DFT results

Compound & Space group & System & Theory & Result \\
\hline
V2CdC & P63/mmc & neutral C vacancy, C-rich & r2SCAN & formation energy E_f 2.9 eV \\
LaPd2Pt3 & P6/mmm & - & LDA & magnetization M 0.0 μB/atom \\
Ba4Ge2Te5Se3 & P1 & - & HSE06 & calculated E_g (direct) 1.45 eV; calculated band gap with SOC 1.30 eV \\
(20-1) Hf3ZrN surface & Cm & - & r2SCAN & surface formation energy 2.2 J/m^2 \\
GdCo3B2 & P6/mmm & - & r2SCAN & modulus of rigidity (G) 134 GPa; Young's modulus (Y) 330 GPa \\
Ba16NiGe16Si15 & R3 & - & r2SCAN & formation energy per atom -0.5 eV per atom \\
(101) Zn8In8Al7BO32 surface & Fmm2 & - & r2SCAN & surface formation energy 1.1 J/m^2 \\
KTa2Nb2O6 & P4/mmm & - & r2SCAN & K_0 214 GPa \\
ordered SiSe0.5S0.5 & Pmc2_1 & - & HSE06 & calculated bandgap energy 0.4 eV \\
BaZnAl & Cmcm & - & optB86b-vdW & calculated bandgap energy 0.0 eV \\
fcc La & Fm-3m & (331) surface & r2SCAN+rVV10 & surface formation energy 0.9 J/m^2 \\
SrPdF4 & I4/mcm & - & PBEsol & calculated bandgap energy 1.3 eV \\
Lu2ZrO5 & Cmcm & - & an estimate of Ce³⁺'s light (r2SCAN+U ΔSCF and a learned potential's force constants, scaled to measurement) & estimated photon energy of 5d → 4f emission from trivalent cerium 2.70 eV \\
AlTi2V2N3 & P6_3/mmc & - & r2SCAN+rVV10 & formation energy per atom -1.5 eV per atom \\
Ba8Sr8Ti15SnO48 & Imm2 & (001) surface & r2SCAN & surface formation energy 1.1 J/m^2 \\
(100) L10 MnGa surface & - & - & r2SCAN & surface formation energy 1.5 J/m^2 \\
Sr16Al24O48Se3I & F-43m & - & r2SCAN & formation energy per atom -3.2 eV per atom \\
Ba3Sc(CO3)F7 & Cmcm & - & r2SCAN+rVV10 & magnetization M 0.0 μB/atom \\
Sr3BiP & P2_1/c & - & r2SCAN+rVV10 & K_0 33 GPa \\
CsK(ClO4)2 & R-3m & - & r2SCAN & high-frequency dielectric constant ε_∞ (r2SCAN) 2.18 \\
SrLaCuSe3 & Pnma & - & r2SCAN & magnetization M 0.0 μB/atom \\
Sr5Bi2Te2S6 & P-3m1 & - & r2SCAN+rVV10 & average volume per atom 29 Å^3/atom \\
(0001) ThIr2O6 surface & P-31m & - & r2SCAN & surface formation energy 1.2 J/m^2 \\
HfFeSi & Pnma & - & r2SCAN & formation energy per atom -0.7 eV per atom \\